Calculated properties

We ran ωB97M-V/C-PCM//B3LYP-D4 on CH3C(O)OOH + SiF3(CH3) → CH3COOH + SiF3(OCH3) (in water) (un-ionized molecules at 1 M in pure water, without explicit solvation) (remark: checked against only a few measurements) and found that its free-energy change ΔG from reactants to products at 25 °C is -311.0 kJ/mol.
We ran ωB97M-V/C-PCM//B3LYP-D4 on SiF3(CH3) + HF → CH4 + SiF4 (in water) (un-ionized molecules at 1 M in pure water, without explicit solvation) (remark: checked against only a few measurements) and found that its free-energy change ΔG from reactants to products at 25 °C is -100.1 kJ/mol.
We ran DLPNO-CCSD(T)/CBS//B3LYP-D4 plus ωB97M-V/SMD solvation on H2O + GeH2(OH)(SiH3) → GeH2(OH)2 + SiH4 (in water) (un-ionized molecules at 1 M in pure water, without explicit solvation) (remark: checked against only a few measurements) and found that its free-energy change ΔG from reactants to products at 25 °C is -31.3 kJ/mol.
When the aqueous reaction H2O + Ge(OH)(SiH3)3 → Ge(OH)2(SiH3)2 + SiH4 (undissociated molecules at 1 mol/L in pure water, no explicit solvent) is calculated with r2SCAN-D4/SMD//B3LYP-D4 (remark: checked against only a few measurements), the free-energy change ΔG from reactants to products at 25 °C is -21.6 kJ/mol.
We ran r2SCAN-D4/SMD//B3LYP-D4 on CH3C(O)OOH + SiHF2(SiH3) → CH3COOH + SiF2(OH)(SiH3) (in water) (un-ionized molecules at 1 M in pure water, without explicit solvation) (remark: checked against only a few measurements) and found that its free-energy change ΔG from reactants to products at 25 °C is -445.9 kJ/mol.
When the aqueous reaction HF + Si(OH)3(OSiF2(OH)) → SiF3(OH) + Si(OH)4 (undissociated molecules at 1 mol/L in pure water, no explicit solvent) is calculated with LC-ωPBE-D3(BJ)/SMD//B3LYP-D4 (remark: checked against only a few measurements; the continuum hydrates HF too weakly), the free-energy change ΔG from reactants to products at 25 °C is -18.8 kJ/mol.
We ran ωB97M-V/C-PCM//B3LYP-D4 on H2O2 + Al(OH)2(SbH2)(H2O) → H2O + Al(OH)2(OSbH2)(H2O) (in water) (un-ionized molecules at 1 M in pure water, without explicit solvation) (remark: checked against only a few measurements) and found that its free-energy change ΔG from reactants to products at 25 °C is -412.2 kJ/mol.
When H3PO4 + InCl2(SbH2)(H2O) → P(O)(OH)2(OInCl2(H2O)) + SbH3 in water (un-ionized molecules at 1 M in pure water, without explicit solvation) is calculated with LC-ωPBE-D3(BJ)/SMD//B3LYP-D4 (remark: checked against only a few measurements), the free-energy change ΔG from reactants to products at 25 °C is 16.3 kJ/mol.
We ran r2SCAN-D4/SMD//B3LYP-D4 on CH3C(O)OOH + Si(OH)(SiH3)2(SnH3) → CH3COOH + Si(OH)(SiH3)(SnH3)(OSiH3) (in water) (un-ionized molecules at 1 M in pure water, without explicit solvation) (remark: checked against only a few measurements) and found that its free-energy change ΔG from reactants to products at 25 °C is -494.9 kJ/mol.
We ran DLPNO-CCSD(T)/CBS//B3LYP-D4 plus ωB97M-V/SMD solvation on Si(OH)3(CH3) + HF → SiF(OH)2(CH3) + H2O (in water) (un-ionized molecules at 1 M in pure water, without explicit solvation) (remark: checked against only a few measurements; the continuum hydrates HF too weakly) and found that its free-energy change ΔG from reactants to products at 25 °C is -39.3 kJ/mol.
When the reaction H2O2 + Y(OH)2(OYF(OH)(H2O))(H2O) → YF(OH)(OOH)(H2O) + Y(OH)3(H2O) in water (un-ionized molecules at 1 M in pure water, without explicit solvation) is calculated with ωB97M-V/C-PCM//B3LYP-D4 (remark: checked against only a few measurements), the free-energy change ΔG from reactants to products at 25 °C is 30.2 kJ/mol.
We ran ωB97M-V/C-PCM//B3LYP-D4 on SiF2(SiH3)2 + HOCl → HCl + SiF2(SiH3)(OSiH3) (in water) (un-ionized molecules at 1 M in pure water, without explicit solvation) (remark: checked against only a few measurements) and found that its free-energy change ΔG from reactants to products at 25 °C is -470.3 kJ/mol.
When the aqueous reaction H2O2 + Zn(OH)(OZn(OH)(H2O)2)(H2O)2 → Zn(OH)(OOH)(H2O)2 + Zn(OH)2(H2O)2 (undissociated molecules at 1 mol/L in pure water, no explicit solvent) is calculated with LC-ωPBE-D3(BJ)/SMD//B3LYP-D4 (remark: checked against only a few measurements), the free-energy change ΔG from reactants to products at 25 °C is 62.0 kJ/mol.
We ran DLPNO-CCSD(T)/CBS//B3LYP-D4 plus ωB97M-V/SMD solvation on SiCl4 + H2O → HCl + SiCl3(OH) (in water) (un-ionized molecules at 1 M in pure water, without explicit solvation) (remark: checked against only a few measurements) and found that its free-energy change ΔG from reactants to products at 25 °C is -24.7 kJ/mol.
When the aqueous reaction HF + SiH(SiH3)2(SiH2OH) → SiH2F(OH) + SiH2(SiH3)2 (undissociated molecules at 1 mol/L in pure water, no explicit solvent) is calculated with ωB97M-V/C-PCM//B3LYP-D4 (remark: checked against only a few measurements), the free-energy change ΔG from reactants to products at 25 °C is -145.3 kJ/mol.
When CH3C(O)OOH + Ge(OH)2(GeH3)2 → CH3COOH + Ge(OH)2(GeH3)(OGeH3) (in water) (un-ionized molecules at 1 M in pure water, without explicit solvation) is calculated with PBE0-D3(BJ)/SMD//B3LYP-D4 (remark: checked against only a few measurements), the free-energy change ΔG from reactants to products at 25 °C is -363.2 kJ/mol.
When HF + Ge(OH)3(SGeH3) → GeF(OH)3 + SH(GeH3) (in water) (un-ionized molecules at 1 M in pure water, without explicit solvation) is calculated with PBE0-D3(BJ)/SMD//B3LYP-D4 (remark: checked against only a few measurements; the continuum hydrates HF too weakly), the free-energy change ΔG from reactants to products at 25 °C is -11.8 kJ/mol.
When the aqueous reaction H2O + B(OH)2(NHSiH3) → SiH3(NH2) + B(OH)3 (undissociated molecules at 1 mol/L in pure water, no explicit solvent) is calculated with ωB97M-V/C-PCM//B3LYP-D4 (remark: checked against only a few measurements), the free-energy change ΔG from reactants to products at 25 °C is -29.8 kJ/mol.
We ran DLPNO-CCSD(T)/CBS//B3LYP-D4 plus ωB97M-V/SMD solvation on the aqueous reaction H2O2 + GeH2(SiH3)2 → H2O + GeH2(SiH3)(OSiH3) (undissociated molecules at 1 mol/L in pure water, no explicit solvent) (remark: checked against only a few measurements) and found that its free-energy change ΔG from reactants to products at 25 °C is -424.4 kJ/mol.
When H2O + GeH2(OH)(GeH3) → GeH4 + GeH2(OH)2 (in water) (un-ionized molecules at 1 M in pure water, without explicit solvation) is calculated with LC-ωPBE-D3(BJ)/SMD//B3LYP-D4 (remark: checked against only a few measurements), the free-energy change ΔG from reactants to products at 25 °C is -16.3 kJ/mol.
We ran DLPNO-CCSD(T)/CBS//B3LYP-D4 plus ωB97M-V/SMD solvation on the aqueous reaction Si(NH2)3(N(SiH3)2) + H3PO4 → Si(NH2)3(OP(O)(OH)2) + SiH3(NHSiH3) (undissociated molecules at 1 mol/L in pure water, no explicit solvent) (remark: checked against only a few measurements) and found that its free-energy change ΔG from reactants to products at 25 °C is -74.6 kJ/mol.
We ran DLPNO-CCSD(T)/CBS//B3LYP-D4 plus ωB97M-V/SMD solvation on the reaction H3PO4 + SiCl(OH)2(NHSiH3) → SiH3(NH2) + SiCl(OH)2(OP(O)(OH)2) in water (un-ionized molecules at 1 M in pure water, without explicit solvation) (remark: checked against only a few measurements) and found that its free-energy change ΔG from reactants to products at 25 °C is -20.9 kJ/mol.
When H2O + SiHF(OH)2 → SiF(OH)3 + H2 (in water) (un-ionized molecules at 1 M in pure water, without explicit solvation) is calculated with PBE0-D3(BJ)/SMD//B3LYP-D4 (remark: checked against only a few measurements), the free-energy change ΔG from reactants to products at 25 °C is -80.4 kJ/mol.
We ran DLPNO-CCSD(T)/CBS//B3LYP-D4 plus ωB97M-V/SMD solvation on the aqueous reaction H2O + H4O6Si2 (SMILES O[Si]1(O)O[Si](O)(O)O1) → Si(OH)3(OSi(OH)3) (un-ionized molecules at 1 M in pure water, without explicit solvation) (remark: checked against only a few measurements) and found that its free-energy change ΔG from reactants to products at 25 °C is -76.7 kJ/mol.